First-principles data

| compound | case | method | S 3p character of the orbital vacated on vertical ionization [%] | C 2p character of the orbital vacated on vertical ionization [%] | root-mean-square orbital radius r_rms of the electron removed by vertical ionization [angstrom] |
|---|---|---|---|---|---|
| gaseous GeMe3(StBu) | name: (tert-butanethiolato)trimethylgermane | ωB97M-V//ωB97X-D3(BJ) | 86 | 9 | 1.7 |